* ScGaO3 (Pnma): r2SCAN CBM effective mass 2.00 m0